First-principles data

Crystal & Space group & System & Theory & Remark & Result & expt. \\
\hline
thallium magnesium cadmium telluride (Tl$_2$Mg$_{11}$Cd$_4$Te$_{16}$) & Cm, #8 & (001)-oriented surface & DFT-r2SCAN & - & surface energy per unit area 0.25 J/m2 & - \\
β-Ta$_3$Ge & - & - & DFT-r2SCAN & - & density 14.81 g/cc; energy relative to competing phases -39 meV per atom; E$_{coh}$ per atom 7.27 eV/atom; DOS at E$_F$ 0.47 per eV per atom & Ta3Ge (Fe3P type, I-4): density = 14.83 g/cm³ (X-ray density, X-ray powder diffraction) \\
AlSi12C12NH & P-3m1 & - & DFT-HSE06 & - & calculated band gap E$_g$ 0.90 eV & - \\
yttrium copper silicide (Y$_{16}$CuSi$_{11}$) & P$\bar{4}$, #81 & - & DFT-r2SCAN & - & formation energy -0.75 eV/atom & - \\
Lu3Y4Pd4 & P4/mbm & - & DFT-r2SCAN & - & volume 24.2 Å³/atom & - \\
β-In$_2$S$_3$ & - & - & DFT-HSE06 & - & calculated band gap E$_g$ 1.95 eV & band gap = 2.0 eV (β, direct) \\
Hf$_2$GaAl intermetallic & P2$_1$/c, #14 & - & DFT-r2SCAN & - & density 10.00 g/cc; energy relative to competing phases 49 meV per atom; E$_{coh}$ per atom 5.28 eV/atom; DOS at E$_F$ 0.40 per eV per atom & - \\
lithium magnesium aluminum oxide (LiMg$_2$AlO$_4$) & Pmc2$_1$, #26 & - & DFT-r2SCAN & - & magnetic moment per atom 0.00 μ_B/atom & - \\
La$_4$Si$_4$O$_{13}$ & Pc, #7 & (100)-oriented surface & DFT-r2SCAN & - & surface energy per unit area 0.87 J/m2 & - \\
SnGe$_{20}$Si$_{11}$ & I$\bar{4}$2m, #121 & (101)-oriented surface & DFT-r2SCAN & may be polar & surface energy per unit area 1.32 J/m2 & - \\
TlSr2NbO6 & P21/c & - & DFT-PBEsol & - & density 6.83 g/cc; energy relative to competing phases 4 meV per atom & - \\
Ba$_2$Sr$_3$CaSi$_2$O$_{10}$ & Cmcm, #63 & - & DFT-HSE06 & - & density 5.02 g/cc; energy relative to competing phases 37 meV per atom & - \\